Computed values

Compound & Symmetry & Case & measured & Theory & Heat of formation [eV/atom] \\
\hline
Zr$_{4}$FeCo & I422 & - & - & r²SCAN & -0.07 \\
MgBe$_{2}$Se$_{3}$ & Cc & - & - & r²SCAN & -1.07 \\
Hf$_{2}$N & Pnnm & - & - & r2SCAN+rVV10 & -1.41 \\
CsBaNbS$_{4}$ & P2$_{1}$/m & - & - & r²SCAN & -1.71 \\
NaSi2N3 & Cmc21 & - & - & r2SCAN+rVV10 & -1.27 \\
K2CuP & Cmcm & - & - & r²SCAN & -0.44 \\
Er$_{3}$Pd$_{8}$Sb$_{4}$ & Fm$\bar{3}$m & - & - & r²SCAN & -0.88 \\
BaNb5O8 & P4/m & - & - & r²SCAN & -2.72 \\
TlIn$_{4}$ & I4/m & - & - & r2SCAN+rVV10 & 0.01 \\
MnCrF$_{5}$ & C2/c & - & - & r2SCAN+U & -2.99 \\
Hf$_{5}$Te$_{4}$ & I4/m & - & - & r²SCAN & -0.72 \\
K2S2O6 & P321 & - & formation enthalpy -418.62 kcal/mol (298 K) & r2SCAN+rVV10 & -1.81 \\
TaMo3 & Pm-3n & - & - & r²SCAN & 0.07 \\
Cd2Ta2O7 & Fd-3m & - & - & HSE06 & -2.33 \\
PbAl2O5 & Cmcm & - & - & r2SCANh & -2.31 \\
2H-AgGaO$_{2}$ & - & - & - & r²SCAN & -1.42 \\
MnSn$_{4}$ & I4/mmm & - & - & r²SCAN & 0.05 \\
Dy$_{2}$ZrS$_{5}$ & Pnma & - & - & r²SCAN & -2.19 \\
CdS$_{2}$O$_{3}$·2H$_{2}$O & P2$_{1}$/c & - & - & r2SCAN+D4 & -1.12 \\
CuCrO4 & Cmcm & - & - & r2SCAN+U & -1.36 \\
CuBe$_{2}$GaTe$_{4}$ & I$\bar{4}$ & - & - & r2SCAN+rVV10 & -0.38 \\
NaCl-type DyP & - & - & - & r2SCAN+rVV10 & -1.89 \\
CuGaSiSe$_{4}$ & I$\bar{4}$ & - & - & HSE06 & -0.57 \\
K$_{2}$PdAs$_{2}$ & Cmcm & - & - & r²SCAN & -0.63 \\
Hg$_{2}$ZnS$_{3}$ & Cmc2$_{1}$ & - & - & HSE06 & -0.48 \\
Ti$_{3}$ZnC$_{2}$ & P6$_{3}$/mmc & - & - & r²SCAN & -0.77 \\
La$_{2}$Al$_{2}$Ge & Cmcm & - & - & r²SCAN & -0.73 \\
HfGeO3 & R-3 & - & - & HSE06+D3 & -2.47 \\
CdI2-type TiTe$_{2}$ & - & - & formation enthalpy -50.9 kcal/mol, or -0.736 eV/atom & rev-vdW-DF2 & -0.71 \\
Nd$_{2}$Cu$_{2}$Tl & Cmmm & NSP calculation & - & r²SCAN & -0.33 \\
Tm$_{4}$BS$_{3}$ & Cmmm & - & - & r²SCAN & -1.89 \\
Tb$_{5}$Mg$_{24}$ & I$\bar{4}$3m & - & - & r²SCAN & -0.06 \\